Computed values

r2SCAN+rVV10 run on stepped 4H-SiC(0001) surface with bilayer steps, H-terminated except at the reaction site, reaction B(CH3)3(g) → B(CH3)2* + CH3* (dissociative adsorption; B(CH3)2 goes to the C atom and CH3 to the Si atom) at an atom of a step's edge and a top atom bonded to it (bare C and bare Si), lateral cell area of 2.62 nm² finished: new B-C bond length in the product = 1.62 Å, new C-Si bond length in the product = 1.88 Å